| Compound | Symmetry | System | Method | Remark | Result |
|---|---|---|---|---|---|
| La2Hf2SiO9 | C2/m | - | r2SCAN | doubtful | hole effective mass m<sub>h</sub>* harmonically averaged over directions 2.486 mₑ |
| CaNaAuGeS<sub>4</sub> | C2 | -3% biaxial strain parallel to (010) | PBEsol | - | calculated bandgap energy 1.4 eV |
| Al<sub>2</sub>B<sub>4</sub>As<sub>3</sub>PSb<sub>2</sub> | Cm | - | AM05 | - | calculated direct band gap 0.554 eV |
| Ti5CrMn6 | Immm | - | r2SCAN | - | unit-cell parameter a 4.153 Å; unit-cell parameter b 5.870 Å; unit cell dimension c 12.41 Å; theoretical density 6.818 g/cm^3; mean nearest-neighbour distance 2.494 Å; minimum first-shell coordination distance d<sub>min</sub> of Ti 2.495 Å |
| LaCu2BiO2Se2 | Cmm2 | - | PBEsol+D3(BJ) | - | median ħω of optical transitions 3.909 eV |
| MgAgAlSe<sub>3</sub> | Cm | uniaxial [010] strain of -3%, laterally clamped | evGW0@r2SCAN | - | calculated direct band gap 2.460 eV |
| HfFeCu4 | F-43m | - | PBEsol | - | mean atomic volume 13 Å3/atom |
| BeZnSe2 | Cm | - | HSE06 | - | calculated bandgap energy 3.5 eV |
| ZrTiSi4 | P-1 | - | r2SCAN | - | longest center-to-vertex distance in the Si coordination polyhedron 2.918 Å |
| Pb<sub>2</sub>SnZnS<sub>4</sub> | Pm | - | r2SCAN | - | heat of formation -0.6 eV per atom |
| HgCdSeTe | P3m1 | under uniaxial strain of +1.2% in the [1-100] direction | SOGGA | - | mean atomic volume 31 Å3/atom |
| romarchite (SnO) | - | under uniaxial strain of -2.4% in the [110] direction | HSE06+D3(BJ) | - | DOS within ~0.2 eV of E<sub>F</sub> 0.043 states/eV per atom; strain energy E<sub>s</sub> 6.240 meV atom⁻¹; σ (uniaxial, tension positive) -4.966 GPa |